DFT results

r²SCAN run on amorphous Ga-Zn oxide (Ga:Zn = 1:1), O atom (bonded to 2 Ga and 1 Zn; 3.28 Å from the defect) at interstitial H (charge -1; as a hydroxyl; nearest metals Zn at 2.5 Å, Ga at 2.6 Å, Ga at 2.6 Å, Zn at 2.7 Å and Zn at 2.9 Å) (remark: such values missed their lab check; a learned potential made the glass; metals trap two of the electrons) finished: ¹⁷O quadrupole coupling C_Q (eQV_zz/h) = 6.81 MHz, asymmetry η_Q of the quadrupole coupling tensor = 0.34
r²SCAN run on amorphous In-Ga-Zn oxide (In:Ga:Zn = 1:1:2), O atom (bonded to 1 In, 1 Ga and 1 Zn; 3.50 Å from the defect) at an O vacancy holding two H (charge +2; as one H on metal and a hydroxyl; the missing O was bonded to 2 In and 2 Zn; nearest metals Zn at 1.9 Å, In at 2.2 Å, In at 2.5 Å, Zn at 2.6 Å and Ga at 3.3 Å) (remark: such values missed their lab check; a learned potential made the glass) finished: ¹⁷O quadrupole coupling C_Q (eQV_zz/h) = 5.33 MHz, asymmetry η_Q of the quadrupole coupling tensor = 0.46
HSE06 on r2SCAN geometries run on amorphous In-Zn oxide (In:Zn = 1:2), O atom (bonded to 2 In and 1 Zn; 2.58 Å from the defect) at interstitial H (charge -1; as H on metal; nearest metals Zn at 1.7 Å, Zn at 2.0 Å, In at 2.0 Å, In at 2.8 Å and Zn at 3.3 Å) (remark: such values missed their lab check; a learned potential made the glass; it may ionize in a larger cell; usually not the lowest form at this charge) finished: ¹⁷O quadrupole coupling C_Q (eQV_zz/h) = 4.30 MHz
HSE06 on r2SCAN geometries run on a-In-Ga-O (cation ratio In:Ga = 1:5), O atom (of a hydroxyl; neighbours Ga at 1.91 Å (which has 4 O), Ga at 1.95 Å (5 O); H at 0.992 Å; 0.99 Å from the defect) at interstitial H (charge +1; as a hydroxyl; nearest metals Ga at 2.3 Å, Ga at 2.5 Å, Ga at 2.6 Å, Ga at 2.7 Å and Ga at 2.9 Å) (remark: such values missed their lab check; a learned potential made the glass) finished: ¹⁷O quadrupole coupling C_Q (eQV_zz/h) = 6.48 MHz, asymmetry η_Q of the quadrupole coupling tensor = 0.68
LAK on r2SCAN geometries run on non-crystalline In–Ga–Zn oxide with [In]:[Ga]:[Zn] = 2:3:1, O atom (bonded to 2 Ga; to 1 In and 2 Ga without the defect; 3.29 Å from the defect) at an O vacancy (charge +2; the missing O was bonded to 1 In and 2 Ga; nearest metals Ga at 2.2 Å, In at 2.2 Å, Ga at 2.8 Å, Zn at 3.0 Å and In at 3.1 Å) (remark: such values missed their lab check; a learned potential made the glass) finished: ¹⁷O quadrupole coupling C_Q (eQV_zz/h) = 5.21 MHz
LAK on r2SCAN geometries run on glassy In₂O₃, O atom (bonded to 4 In; 3.28 Å from the defect) at interstitial H (charge +1; as a hydroxyl; nearest metals In at 2.4 Å, In at 2.6 Å, In at 2.7 Å, In at 2.9 Å and In at 3.0 Å) (remark: such values missed their lab check; a learned potential made the glass) finished: ¹⁷O quadrupole coupling C_Q (eQV_zz/h) = 2.96 MHz
HSE06 on r2SCAN geometries run on a-In-Zn-O (cation ratio In:Zn = 2:1), O atom (bonded to 2 In and 2 Zn; 3.06 Å from the defect) at an O vacancy holding one H (charge -1; as H on metal; the missing O was bonded to 2 In and 1 Zn; nearest metals In at 1.4 Å, In at 2.0 Å, Zn at 3.1 Å, Zn at 3.2 Å and In at 3.7 Å) (remark: such values missed their lab check; a learned potential made the glass; metals trap two of the electrons, and in HSE06 such forms are almost never as stable as charge +1; includes a lasting rearrangement of the glass) finished: ¹⁷O quadrupole coupling C_Q (eQV_zz/h) = -3.27 MHz
r²SCAN run on a-In-Zn-O (cation ratio In:Zn = 5:1), O atom (bonded to 3 In; 3.42 Å from the defect) at an O vacancy (charge +2; the missing O was bonded to 4 In; nearest metals In at 2.3 Å, In at 2.7 Å, In at 2.7 Å, In at 2.9 Å and In at 3.5 Å) (remark: such values missed their lab check; a learned potential made the glass; includes a lasting rearrangement of the glass) finished: ¹⁷O quadrupole coupling C_Q (eQV_zz/h) = 5.05 MHz, asymmetry η_Q of the quadrupole coupling tensor = 0.42
r2SCAN with semicore states run on a-In-Ga-O (cation ratio In:Ga = 2:1), O atom (bonded to 1 In and 3 Ga at 1.90 to 2.19 Å), quenched sample no. 7, free of defects (remark: such values missed their lab check; a learned potential made the glass) finished: ¹⁷O quadrupole coupling C_Q (eQV_zz/h) = 2.01 MHz
r²SCAN run on non-crystalline In–Ga–Zn oxide with [In]:[Ga]:[Zn] = 1:4:1, O atom (bonded to 2 Ga and 1 Zn; 3.05 Å from the defect) at an O vacancy (charge +2; the missing O was bonded to 2 Ga and 1 Zn; nearest metals Ga at 2.1 Å, Ga at 2.4 Å, Ga at 2.8 Å, Ga at 3.0 Å and Zn at 3.2 Å) (remark: such values missed their lab check; a learned potential made the glass) finished: ¹⁷O quadrupole coupling C_Q (eQV_zz/h) = 5.84 MHz, asymmetry η_Q of the quadrupole coupling tensor = 0.71
LAK on r2SCAN geometries run on non-crystalline In–Ga–Zn oxide with [In]:[Ga]:[Zn] = 3:2:1, O atom (bonded to 4 In; 3.61 Å from the defect) at interstitial H (charge -1; as a hydroxyl; nearest metals Ga at 2.4 Å, Ga at 2.5 Å, Zn at 2.5 Å, In at 2.7 Å and In at 2.7 Å) (remark: such values missed their lab check; a learned potential made the glass; it may ionize in a larger cell; metals trap two of the electrons, and in HSE06 such forms are almost never as stable as charge +1) finished: ¹⁷O quadrupole coupling C_Q (eQV_zz/h) = 3.19 MHz
LAK on r2SCAN geometries run on amorphous In-Ga-Zn oxide (In:Ga:Zn = 1:2:1), O atom (bonded to 1 In and 2 Ga; 3.71 Å from the defect) at an O vacancy (charge +2; the missing O was bonded to 1 In and 2 Ga; nearest metals Ga at 2.1 Å, Ga at 2.3 Å, In at 3.2 Å, In at 3.4 Å and Ga at 3.5 Å) (remark: such values missed their lab check; a learned potential made the glass; the structure isn't a minimum in HSE06; includes a lasting rearrangement of the glass) finished: ¹⁷O quadrupole coupling C_Q (eQV_zz/h) = 4.83 MHz
HSE06 on r2SCAN geometries run on glassy InGaZnO₄, O atom (neighbours Ga at 1.77 Å (which has 4 O), Ga at 1.82 Å (4 O); 3.6 Å from the defect) at an O vacancy with one H 2.1 Å away (charge -1; as H on metal; the missing O was bonded to 1 Ga and 2 Zn; the metals nearest to the vacant site are Zn at 1.4 Å, Ga at 1.6 Å, Zn at 2.8 Å, Zn at 3.4 Å and Zn at 3.6 Å) (remark: such values missed their lab check; a learned potential made the glass; metals trap two of the electrons, and in HSE06 such forms are almost never as stable as charge +1; the sign means little, as η is near 1) finished: ¹⁷O quadrupole coupling C_Q (eQV_zz/h) = -4.92 MHz, asymmetry η_Q of the quadrupole coupling tensor = 0.92
r2SCAN with semicore states run on amorphous Ga-Zn oxide (Ga:Zn = 1:5), O atom (bonded to 4 Zn at 2.01 to 2.06 Å), defect-free, quenched sample 4 (remark: such values missed their lab check; a learned potential made the glass) finished: ¹⁷O quadrupole coupling C_Q (eQV_zz/h) = -1.92 MHz
LAK on r2SCAN geometries run on amorphous In-Ga-Zn oxide (In:Ga:Zn = 2:1:2), O atom (bonded to 2 In and 1 Ga; 3.30 Å from the defect) at an O vacancy with one H 2.3 Å away (charge -1; as H on metal; the missing O was bonded to 2 In and 1 Zn; the metals nearest to the vacant site are In at 1.6 Å, In at 1.8 Å, Zn at 2.3 Å, Zn at 2.8 Å and Zn at 3.3 Å) (remark: such values missed their lab check; a learned potential made the glass; metals trap two of the electrons, and in HSE06 such forms are almost never as stable as charge +1) finished: ¹⁷O quadrupole coupling C_Q (eQV_zz/h) = 5.08 MHz
LAK on r2SCAN geometries run on a-Ga-Zn-O (cation ratio Ga:Zn = 2:1), O atom (bonded to 3 Ga; 3.61 Å from the defect) at interstitial H (charge -1; as H on metal; nearest metals Ga at 1.5 Å, Ga at 3.3 Å, Zn at 3.3 Å, Ga at 3.3 Å and Ga at 3.4 Å) (remark: such values missed their lab check; a learned potential made the glass; usually not the lowest form at this charge; includes a lasting rearrangement of the glass) finished: ¹⁷O quadrupole coupling C_Q (eQV_zz/h) = 5.65 MHz
r²SCAN run on a-In-Ga-O (cation ratio In:Ga = 1:1), O atom (bonded to 2 In and 1 Ga; 3.82 Å from the defect) at an O vacancy holding two H (charge +2; as one H on metal and a hydroxyl; the missing O was bonded to 2 In and 2 Ga; nearest metals Ga at 2.0 Å, In at 2.3 Å, Ga at 2.3 Å, In at 3.0 Å and In at 3.3 Å) (remark: such values missed their lab check; a learned potential made the glass) finished: ¹⁷O quadrupole coupling C_Q (eQV_zz/h) = 5.96 MHz, asymmetry η_Q of the quadrupole coupling tensor = 0.21
HSE06 on r2SCAN geometries run on non-crystalline In–Ga–Zn oxide with [In]:[Ga]:[Zn] = 10:1:1, O atom (bonded to 4 In; 3.04 Å from the defect) at an O vacancy (charge 0; the missing O was bonded to 2 In and 1 Ga; nearest metals Ga at 1.5 Å, In at 1.6 Å, In at 2.3 Å, In at 3.2 Å and In at 3.5 Å) (remark: such values missed their lab check; a learned potential made the glass) finished: ¹⁷O quadrupole coupling C_Q (eQV_zz/h) = -1.72 MHz
HSE06 on r2SCAN geometries run on amorphous In-Zn oxide (In:Zn = 1:1), O atom (bonded to 3 In and 1 Zn; 2.86 Å from the defect) at interstitial H (charge +1; as a hydroxyl; nearest metals Zn at 2.3 Å, Zn at 2.3 Å, Zn at 2.6 Å, Zn at 2.9 Å and In at 3.0 Å) (remark: such values missed their lab check; a learned potential made the glass) finished: ¹⁷O quadrupole coupling C_Q (eQV_zz/h) = 2.25 MHz
r2SCAN with semicore states run on glassy Ga₂O₃, O atom (bonded to 2 Ga at 1.84 to 1.90 Å), quenched sample no. 5, free of defects (remark: such values missed their lab check; a learned potential made the glass; the sign means little, as η is near 1) finished: ¹⁷O quadrupole coupling C_Q (eQV_zz/h) = 5.23 MHz
r²SCAN run on a-Ga-Zn-O (cation ratio Ga:Zn = 1:2), O atom (bonded to 1 Ga and 3 Zn; 3.27 Å from the defect) at interstitial H (charge -1; as a hydroxyl; nearest metals Zn at 2.4 Å, Ga at 2.6 Å, Zn at 2.6 Å, Ga at 2.6 Å and Zn at 3.0 Å) (remark: such values missed their lab check; a learned potential made the glass; metals trap two of the electrons, and in HSE06 such forms are almost never as stable as charge +1) finished: ¹⁷O quadrupole coupling C_Q (eQV_zz/h) = 2.09 MHz, asymmetry η_Q of the quadrupole coupling tensor = 0.60
r²SCAN run on non-crystalline In–Ga–Zn oxide with [In]:[Ga]:[Zn] = 5:1:6, O atom (bonded to 2 In and 1 Zn; 2.99 Å from the defect) at an O vacancy with one H 2.7 Å away (charge -1; as H on metal; the missing O was bonded to 2 In and 2 Zn; the metals nearest to the vacant site are In at 1.7 Å, Zn at 1.9 Å, In at 2.0 Å, Zn at 2.7 Å and Ga at 3.6 Å) (remark: such values missed their lab check; a learned potential made the glass; it may ionize in a larger cell; metals trap two of the electrons, and in HSE06 such forms are almost never as stable as charge +1) finished: ¹⁷O quadrupole coupling C_Q (eQV_zz/h) = 4.18 MHz, asymmetry η_Q of the quadrupole coupling tensor = 0.68
r²SCAN run on a-In-Zn-O (cation ratio In:Zn = 1:5), O atom (bonded to 2 In and 2 Zn; 2.95 Å from the defect) at an O vacancy holding one H (charge +1; as H on metal; the missing O was bonded to 2 In and 2 Zn; nearest metals Zn at 2.0 Å, Zn at 2.0 Å, In at 2.2 Å, In at 2.9 Å and Zn at 3.2 Å) (remark: such values missed their lab check; a learned potential made the glass; the sign means little, as η is near 1) finished: ¹⁷O quadrupole coupling C_Q (eQV_zz/h) = -2.48 MHz, asymmetry η_Q of the quadrupole coupling tensor = 0.94
HSE06 on r2SCAN geometries run on a-In-Ga-O (cation ratio In:Ga = 1:2), O atom (bonded to 1 In and 2 Ga; 2.78 Å from the defect) at an O vacancy (charge 0; the missing O was bonded to 1 In and 3 Ga; nearest metals Ga at 1.6 Å, Ga at 1.7 Å, Ga at 2.3 Å, In at 2.7 Å and Ga at 3.2 Å) (remark: such values missed their lab check; a learned potential made the glass) finished: ¹⁷O quadrupole coupling C_Q (eQV_zz/h) = 5.76 MHz